## CuFeO3 [R-3]
r²SCAN+U results
enthalpy of formation: -1.1 eV/atom

## Cd2OTe [I-42d]
r²SCAN results
enthalpy of formation: -0.8 eV/atom

## SrPd2Zn2 [I4/mmm, #139]
r²SCAN results
enthalpy of formation: -0.6 eV/atom

## Ge(SO4)2 (germanium(IV) sulfate) [C2/c, #15]
r²SCAN+rVV10 results
enthalpy of formation: -1.4 eV/atom